Compound  Symmetry  System  Functional  Remark  Result
antiperovskite La3AlN  Pm-3m  r2SCAN structure  r2SCAN + SOC  without dispersion, so weakly bound layers or chains may lie too far apart  ballistic conductance per unit area across the (001) plane 0.313 ×10¹⁵ S/m²; ballistic conductance per unit area across the (110) plane 0.327 ×10¹⁵ S/m²; ballistic conductance per unit area across the (111) plane 0.336 ×10¹⁵ S/m²
orthorhombic Pd2B  Pnnm  -  r2SCAN  not checked against measurements  ballistic conductance per unit area across the (111) plane 0.557 ×10¹⁵ S/m²; orientation-averaged ballistic conductance per unit area 0.629 ×10¹⁵ S/m²
CoPtO2  R-3m  r2SCAN structure  r2SCAN + SOC  -  ballistic conductance per unit area across the (0001) plane 0.00829 ×10¹⁵ S/m²; ballistic conductance per unit area across the (10-10) plane 0.402 ×10¹⁵ S/m²; ballistic conductance per unit area across the (11-20) plane 0.440 ×10¹⁵ S/m²; ballistic conductance per unit area across the (10-11) plane 0.399 ×10¹⁵ S/m²
orthorhombic Sr2PbGe2  Cmmm  crystal structure from r2SCAN, cell edges a, c, b in order of increasing length  LAK  -  ballistic conductance per unit area across the (001) plane 0.306 ×10¹⁵ S/m²; ballistic conductance per unit area across the (100) plane 0.311 ×10¹⁵ S/m²; ballistic conductance per unit area across the (010) plane 0.230 ×10¹⁵ S/m²; ballistic conductance per unit area across the (110) plane 0.318 ×10¹⁵ S/m²; ballistic conductance per unit area across the (101) plane 0.358 ×10¹⁵ S/m²; ballistic conductance per unit area across the (011) plane 0.315 ×10¹⁵ S/m²
hexagonal TaN  P-62m  r2SCAN lattice parameters and atomic positions  PBEsol  -  ballistic conductance per unit area across the (0001) plane 0.188 ×10¹⁵ S/m²; ballistic conductance per unit area across the (10-10) plane 0.205 ×10¹⁵ S/m²; ballistic conductance per unit area across the (11-20) plane 0.216 ×10¹⁵ S/m²; ballistic conductance per unit area across the (10-11) plane 0.214 ×10¹⁵ S/m²
Ta2AlC MAX phase  -  -  PBEsol  not checked against measurements  ballistic conductance per unit area across the (0001) plane 0.262 ×10¹⁵ S/m²; ballistic conductance per unit area across the (10-10) plane 0.665 ×10¹⁵ S/m²; ballistic conductance per unit area across the (11-20) plane 0.676 ×10¹⁵ S/m²; ballistic conductance per unit area across the (10-11) plane 0.657 ×10¹⁵ S/m²; orientation-averaged ballistic conductance per unit area 0.565 ×10¹⁵ S/m²
orthorhombic ScRuSi  -  r2SCAN-relaxed structure, b < a < c  HSE06  -  ballistic conductance per unit area across the (001) plane 0.529 ×10¹⁵ S/m²; ballistic conductance per unit area across the (100) plane 0.373 ×10¹⁵ S/m²; ballistic conductance per unit area across the (010) plane 0.639 ×10¹⁵ S/m²; ballistic conductance per unit area across the (110) plane 0.578 ×10¹⁵ S/m²; ballistic conductance per unit area across the (101) plane 0.467 ×10¹⁵ S/m²; ballistic conductance per unit area across the (011) plane 0.640 ×10¹⁵ S/m²
gamma-PtBi2  -  r2SCAN lattice parameters and atomic positions  r2SCAN + SOC  without dispersion, so weakly bound layers or chains may lie too far apart  ballistic conductance per unit area across the (0001) plane 0.187 ×10¹⁵ S/m²; ballistic conductance per unit area across the (10-10) plane 0.168 ×10¹⁵ S/m²; ballistic conductance per unit area across the (11-20) plane 0.167 ×10¹⁵ S/m²; ballistic conductance per unit area across the (10-11) plane 0.183 ×10¹⁵ S/m²
cubic Sc3SnB  Pm-3m  r2SCAN lattice parameters and atomic positions  r2SCAN + SOC  -  ballistic conductance per unit area across the (001) plane 0.125 ×10¹⁵ S/m²; ballistic conductance per unit area across the (110) plane 0.124 ×10¹⁵ S/m²; ballistic conductance per unit area across the (111) plane 0.128 ×10¹⁵ S/m²
TiAl3-type TaGa3  -  r2SCAN lattice parameters and atomic positions  HSE06  -  ballistic conductance per unit area across the (001) plane 0.142 ×10¹⁵ S/m²; ballistic conductance per unit area across the (100) plane 0.141 ×10¹⁵ S/m²; ballistic conductance per unit area across the (110) plane 0.138 ×10¹⁵ S/m²; ballistic conductance per unit area across the (101) plane 0.144 ×10¹⁵ S/m²; ballistic conductance per unit area across the (111) plane 0.140 ×10¹⁵ S/m²
orthorhombic CaAg2  Imma  structure optimized with r2SCAN, axes chosen so that c > b > a  LAK  -  ballistic conductance per unit area across the (001) plane 0.479 ×10¹⁵ S/m²; ballistic conductance per unit area across the (100) plane 0.550 ×10¹⁵ S/m²; ballistic conductance per unit area across the (010) plane 0.414 ×10¹⁵ S/m²; ballistic conductance per unit area across the (110) plane 0.545 ×10¹⁵ S/m²; ballistic conductance per unit area across the (101) plane 0.544 ×10¹⁵ S/m²; ballistic conductance per unit area across the (011) plane 0.446 ×10¹⁵ S/m²
tetragonal MoBe12  I4/mmm  r2SCAN lattice parameters and atomic positions  HSE06  -  ballistic conductance per unit area across the (001) plane 0.386 ×10¹⁵ S/m²; ballistic conductance per unit area across the (100) plane 0.285 ×10¹⁵ S/m²; ballistic conductance per unit area across the (110) plane 0.299 ×10¹⁵ S/m²; ballistic conductance per unit area across the (101) plane 0.367 ×10¹⁵ S/m²; ballistic conductance per unit area across the (111) plane 0.354 ×10¹⁵ S/m²
RhPb  P6/mmm  -  PBEsol  not checked against measurements; the lattice has imaginary phonons at 295 K in one or more functionals  ballistic conductance per unit area across the (0001) plane 0.858 ×10¹⁵ S/m²; ballistic conductance per unit area across the (10-10) plane 0.242 ×10¹⁵ S/m²; ballistic conductance per unit area across the (11-20) plane 0.247 ×10¹⁵ S/m²; ballistic conductance per unit area across the (10-11) plane 0.649 ×10¹⁵ S/m²; orientation-averaged ballistic conductance per unit area 0.491 ×10¹⁵ S/m²
cubic LiIrAl2  Fm-3m  r2SCAN lattice parameters and atomic positions  PBEsol  -  ballistic conductance per unit area across the (001) plane 0.895 ×10¹⁵ S/m²; ballistic conductance per unit area across the (110) plane 0.884 ×10¹⁵ S/m²; ballistic conductance per unit area across the (111) plane 0.870 ×10¹⁵ S/m²
tetragonal Nb5Ge3  -  r2SCAN lattice parameters and atomic positions  PBEsol  -  ballistic conductance per unit area across the (001) plane 0.301 ×10¹⁵ S/m²; ballistic conductance per unit area across the (100) plane 0.351 ×10¹⁵ S/m²; ballistic conductance per unit area across the (110) plane 0.365 ×10¹⁵ S/m²; ballistic conductance per unit area across the (101) plane 0.327 ×10¹⁵ S/m²; ballistic conductance per unit area across the (111) plane 0.339 ×10¹⁵ S/m²
cubic LiPtGa2  Fm-3m  r2SCAN lattice parameters and atomic positions  PBEsol  -  ballistic conductance per unit area across the (001) plane 0.680 ×10¹⁵ S/m²; ballistic conductance per unit area across the (110) plane 0.665 ×10¹⁵ S/m²; ballistic conductance per unit area across the (111) plane 0.687 ×10¹⁵ S/m²
orthorhombic LiRh3  Imm2  crystal structure from r2SCAN, cell edges a, c, b in order of increasing length  PBEsol  -  ballistic conductance per unit area across the (111) plane 1.30 ×10¹⁵ S/m²
orthorhombic RuAl6  Cmcm  r2SCAN-relaxed structure, b < a < c  r2SCAN + SOC  -  ballistic conductance per unit area across the (001) plane 0.316 ×10¹⁵ S/m²; ballistic conductance per unit area across the (100) plane 0.161 ×10¹⁵ S/m²; ballistic conductance per unit area across the (010) plane 0.374 ×10¹⁵ S/m²; ballistic conductance per unit area across the (110) plane 0.305 ×10¹⁵ S/m²; ballistic conductance per unit area across the (101) plane 0.250 ×10¹⁵ S/m²; ballistic conductance per unit area across the (011) plane 0.368 ×10¹⁵ S/m²
LuNiC2  Amm2  -  TASK  not checked against measurements; the lattice has imaginary phonons at 295 K in one or more functionals  ballistic conductance per unit area across the (001) plane 0.169 ×10¹⁵ S/m²; ballistic conductance per unit area across the (100) plane 0.585 ×10¹⁵ S/m²; ballistic conductance per unit area across the (010) plane 0.278 ×10¹⁵ S/m²; ballistic conductance per unit area across the (110) plane 0.474 ×10¹⁵ S/m²; ballistic conductance per unit area across the (101) plane 0.513 ×10¹⁵ S/m²; ballistic conductance per unit area across the (011) plane 0.246 ×10¹⁵ S/m²
YCoSi2  Cmcm  r2SCAN structure, axes c < a < b  PBEsol  -  ballistic conductance per unit area across the (111) plane 0.696 ×10¹⁵ S/m²
Rh2Sb  Pnma  r2SCAN structure, axes b < a < c  HSE06  -  ballistic conductance per unit area across the (001) plane 0.331 ×10¹⁵ S/m²; ballistic conductance per unit area across the (100) plane 0.256 ×10¹⁵ S/m²; ballistic conductance per unit area across the (010) plane 0.304 ×10¹⁵ S/m²; ballistic conductance per unit area across the (110) plane 0.297 ×10¹⁵ S/m²; ballistic conductance per unit area across the (101) plane 0.304 ×10¹⁵ S/m²; ballistic conductance per unit area across the (011) plane 0.322 ×10¹⁵ S/m²
BaTiSe3  P63/mmc  r2SCAN structure  PBEsol  without dispersion, so weakly bound layers or chains may lie too far apart  ballistic conductance per unit area across the (0001) plane 0.192 ×10¹⁵ S/m²; ballistic conductance per unit area across the (10-10) plane 0.0858 ×10¹⁵ S/m²; ballistic conductance per unit area across the (11-20) plane 0.0868 ×10¹⁵ S/m²; ballistic conductance per unit area across the (10-11) plane 0.160 ×10¹⁵ S/m²
orthorhombic SrPb  Cmcm  r2SCAN cell and atomic positions, with b > a > c  r2SCAN  -  ballistic conductance per unit area across the (001) plane 0.242 ×10¹⁵ S/m²; ballistic conductance per unit area across the (100) plane 0.199 ×10¹⁵ S/m²; ballistic conductance per unit area across the (010) plane 0.140 ×10¹⁵ S/m²; ballistic conductance per unit area across the (110) plane 0.199 ×10¹⁵ S/m²; ballistic conductance per unit area across the (101) plane 0.234 ×10¹⁵ S/m²; ballistic conductance per unit area across the (011) plane 0.231 ×10¹⁵ S/m²
face-centered cubic Ir  -  r2SCAN lattice parameters and atomic positions  HSE06  -  ballistic conductance per unit area across the (001) plane 1.93 ×10¹⁵ S/m²; ballistic conductance per unit area across the (110) plane 1.92 ×10¹⁵ S/m²; ballistic conductance per unit area across the (111) plane 1.79 ×10¹⁵ S/m²